DFT results

PBE0-D3(BJ)//ωB97X-D3(BJ) predicts that the gas-phase formation of MoH(O)F3 and AlH2F from MoOF4 and AlH3 via ligand exchange (remark: not checked against measurements) has a reaction enthalpy at 298 K of -72.4 kJ/mol.
HSE06 at r2SCAN's lattice gives oxygen substituting for carbon in 4H-carborundum (polytype 4H, total charge Q = +2, local symmetry C_3v) a mean distance from O to 4 Si neighbours (for the defect's O) of 2.003 Å.
optB88-vdW//r2SCAN+rVV10 predicts that the reaction Mo(CO)6 → Mo(CO)5* + CO at a full inhibitor layer of ethanethiol (bound by EtSH + OH* → C2H5S* + H2O; 4.5 per nm²), less one molecule per cell, on amorphous Al2O3 with 7.2 OH/nm² (1.11 nm² supercell) (remark: not checked against measurements; one patch of a glass that a learned potential made; the slab has a lower form) has a transition-state energy (relative to the separated reactants) of 0.36 eV, an activation barrier (from the adsorbed state) of 1.18 eV, a reaction energy (from the separated reactants to the adsorbed products) of 0.13 eV and a reaction energy (from the separated reactants to the separated products) of 0.14 eV.
rev-vdW-DF2 gives the reaction CH3CH2CHC* → CH3CHCHC* + H* on Al-terminated RuAl(100) (remark: this method missed its lab check) an activation barrier from the adsorbed reactant of 1.04 eV.
transition-state theory with Eckart tunneling on PBE0-D3(BJ)//ωB97X-D3(BJ) gives the gas-phase silylation Cu(hfac)(vtms) + SiH4 → Cu(SiH3)(vtms) + Hhfac (Hhfac: hexafluoroacetylacetone (enol), hfac: hexafluoroacetylacetonate, vtms: vinyltrimethylsilane, SiC5H12) (remark: not checked against measurements) a log10 of the rate constant in cm³ molecule⁻¹ s⁻¹ (100 °C, high-pressure limit) of -29.8, a log10 of the rate constant in cm³ molecule⁻¹ s⁻¹ (200 °C, high-pressure limit) of -26.2, a log10 of the rate constant in cm³ molecule⁻¹ s⁻¹ (300 °C, high-pressure limit) of -23.8 and a log10 of the rate constant in cm³ molecule⁻¹ s⁻¹ (400 °C, high-pressure limit) of -22.2.
HSE06 on r2SCAN geometries gives a Zn atom (bonded to 4 O; 2.54 Å from the defect) at interstitial H (charge -1; as H on metal; nearest metals Zn at 1.6 Å, Zn at 1.7 Å, Zn at 2.5 Å, Zn at 2.9 Å and Zn at 3.1 Å) in InGaZnO4 (amorphous, low density, 5.53 g/cm³) (remark: such values missed their lab check; a learned potential made the glass; usually not the lowest form at this charge; includes a lasting rearrangement of the glass; the sign means little, as η is near 1) a quadrupole coupling C_Q of ⁶⁷Zn of -27.7 MHz.
PBEsol ΔSCF on r2SCAN+rVV10 geometries predicts that a Si atom (in C2H6ClSi; bonded to 2 C and Cl, and to N of the surface) of the adsorbed product of the step N-H* + SiMe3Cl → N-SiMe2Cl* + CH4 on β-Si3N4(0001) slab terminated by 6.0 NH2 and 6.0 NH per square nanometer of surface (surface coverage 0.67 nm⁻²) (remark: not checked against measurements; the product may have lower forms) has a core-level Si 2p3/2 binding-energy shift (relative to Si bonded to 3 C and Cl in gaseous SiMe3Cl) of -1.50 eV.
RPBE predicts that the Si-terminated fluorite NiSi2(111) / about 10 Å of melt-quenched TaN / Si-terminated fluorite NiSi2(111) junction (lowest-energy of 3 small structures, listed bottom→top, close-packed directions aligned, lower and upper leads twinned) (remark: the same calculation in r2SCAN missed its lab check; a learned potential made the glass) has a rigid work of separation (at the weakest rigid cut) of 2.02 J/m², a relaxed work of separation (at the weakest rigid cut) of 1.76 J/m², a rigid work of separation (between the lower NiSi2 and the TaN) of 2.90 J/m² and a rigid work of separation (between the TaN and the upper NiSi2) of 2.58 J/m².
GGA-PBEsol gives the Ruddlesden-Popper phase Sr3Ti2O7 with 2 K-for-Sr and 2 Ta-for-Ti substitutions per 2 formula units (lowest arrangement found, stress-free, space group C2, the ideal Ruddlesden-Popper cell's axes a ≤ b, single domain at 0 K and fixed strain) (remark: the same calculation in r2SCAN+rVV10 missed its lab check; a very soft mode makes the permittivity uncertain along one axis; the cell is polar, so this may be a frozen ferroelectric's response) a mean static permittivity of 110, a static permittivity along a of 159, a static permittivity along b of 156 and a static permittivity along c of 15.4.
r2SCAN-D4//rev-vdW-DF2 predicts that solid C9H27PSi3 (SMILES C[Si](C)(C)P([Si](C)(C)C)[Si](C)(C)C) (molecular solid, space group: P21/c, formula units per primitive cell: 4) (remark: the same calculation in rev-vdW-DF2 missed its lab check on differences between like compounds) has a static sublimation energy (no vibrations) of 82.0 kJ/mol, a sublimation enthalpy at 298 K of 78.5 kJ/mol and a D4 dispersion part of the static sublimation energy of 60.2 kJ/mol.
ωB97M-V//ωB97X-D3(BJ) predicts that the gas-phase dissociative ionization e⁻ + SiMe(OEt)3 → Si(OEt)3 + CH3⁺ + 2 e⁻ (remark: not checked against measurements) has a thermochemical threshold energy at 0 K of 13.98 eV.
ωB97M-V//PBE0-D3(BJ) predicts that the gas-phase reaction [Be(OtBu)2]2 → 2 Be(OtBu)2 (remark: not checked against measurements) has a dissociation enthalpy at 298 K of 229.8 kJ/mol, a Gibbs energy of reaction at 298 K and 1 bar of 157 kJ/mol, a Gibbs energy of reaction at 500 K and 1 bar of 107 kJ/mol and a Gibbs energy of reaction at 700 K and 1 bar of 57 kJ/mol.
harmonic transition-state theory on RPBE//rev-vdW-DF2 predicts that the surface step Rh(CH2CHCH2)* + O* → Rh* + CH2CH(CH2)O* on the Rh(211) surface has a log10 of the forward rate constant in s⁻¹ (200 °C, per site at unit coverages) of -9.4, a log10 of the forward rate constant in s⁻¹ (300 °C, per site at unit coverages) of -5.7, a log10 of the forward rate constant in s⁻¹ (400 °C, per site at unit coverages) of -3.0 and a log10 of the backward rate constant in s⁻¹ (300 °C, per site at unit coverages) of 8.2.
r2SCAN+rVV10 gives clean beta-phase Ga2O3(010) substrate after Si2Cl6 adsorption (molecular adsorption, coverage 0.73 nm⁻²) (remark: partly dissociated, with a bond stretched by over 18%; the surface is metastable, as it has a lower form; at best metastable, as a reacted form is lower in r2SCAN+rVV10) a deformation energy of the surface of 2.56 eV, a deformation energy of the adsorbate of 4.30 eV, an interaction energy of the deformed adsorbate and surface of -9.93 eV and a nonlocal dispersion term of the adsorption energy of -0.86 eV.
harmonic transition-state theory on rev-vdW-DF2 predicts that the surface reaction CH2CH_ads → CH2_ads + CH_ads on CoSi2(111), Si termination (remark: this method missed its lab check on barriers) has a log10 of the forward rate constant in s⁻¹ (200 °C) of -3.9, a log10 of the forward rate constant in s⁻¹ (300 °C) of -0.9, a log10 of the forward rate constant in s⁻¹ (400 °C) of 1.2 and a log10 of the backward rate constant in s⁻¹ (300 °C, per site at unit coverages) of 6.7.
PBEsol ΔSCF on r2SCAN+rVV10 geometries gives an O atom (bonded to O, and to 2 Cu of the surface; one of 2 alike) of intact adsorbed O3 on uncovered (111) face of copper (surface coverage 1.14 nm⁻²) (remark: at best metastable, as a reacted form is lower) a core-level O 1s binding energy (from the Fermi level, calibrated to one measured line) of 530.96 eV.